DFT results

Within r2SCAN with HSE06 band edges, the point defect Fe(Ta) in barium metatantalate (BaTa2O6) (P-31m) is found to have a (+1/0) donor level above the valence band of 0.61 eV, a (+1/0) donor level below the conduction band of 5.32 eV, a (0/-1) acceptor level above the valence band of 2.40 eV, a (0/-1) acceptor level below the conduction band of 3.53 eV, a (-1/-2) double acceptor level above the valence band of 2.89 eV and a (-1/-2) double acceptor level below the conduction band of 3.04 eV.

Within r2SCAN with HSE06 band edges, the point defect H(i) in MgB12C2 (Imma) (remark: further charges may be stable) is found to have a (+1/-1) transition level above the valence band of 2.82 eV and a (+1/-1) transition level below the conduction band of 0.12 eV.

The point defect Pt(i) in 3C-carborundum (F-43m) was studied in r2SCAN with HSE06 band edges (remark: further charges may be stable), where its (+2/+1) double donor level above the valence band equals 0.92 eV, its (+2/+1) double donor level below the conduction band equals 1.31 eV, its (+1/0) donor level above the valence band equals 1.35 eV and its (+1/0) donor level below the conduction band equals 0.88 eV.

Within r2SCAN+rVV10 with HSE06 band edges, the point defect Hg(S) in cinnabar (mercury(II) sulfide) (remark: further charges may be stable) is found to have a (+2/0) transition level above the valence band of 1.07 eV, a (+2/0) transition level below the conduction band of 1.14 eV, a (0/-1) acceptor level above the valence band of 1.96 eV, a (0/-1) acceptor level below the conduction band of 0.25 eV, a (-1/-2) double acceptor level above the valence band of 2.09 eV and a (-1/-2) double acceptor level below the conduction band of 0.12 eV.

Within r2SCAN+rVV10 with HSE06 band edges, the point defect F(O) in indium(III) formate (C3H3InO6) (P63) (on the 6c site with fractional coordinates (0.02, 0.58, 0.76)) is found to have a (+1/0) donor level above the valence band of 3.82 eV, a (+1/0) donor level below the conduction band of 2.98 eV, a (0/-1) acceptor level above the valence band of 3.90 eV and a (0/-1) acceptor level below the conduction band of 2.90 eV.

The point defect Li(Cd) in Cd2Si2AsP3 (C2) was studied in DD-RSH-CAM, where its (0/-1) acceptor level above the valence band equals 0.03 eV and its (0/-1) acceptor level below the conduction band equals 1.91 eV.

Within HSE06, Ge on Si's site next to interstitial Ni in diamond cubic Si (Fd-3m) (remark: Ge_Si–Ni_i(+1) is lower with its parts further apart; Ge_Si–Ni_i(0) is lower with its parts further apart) is found to have a (+1/0) donor level above the valence band of 0.03 eV and a (+1/0) donor level below the conduction band of 1.11 eV.

Within r2SCAN with HSE06 band edges, the point defect Se(i) in chalcopyrite silver gallium diselenide is found to have a (+1/0) donor level above the valence band of 0.36 eV and a (+1/0) donor level below the conduction band of 1.04 eV.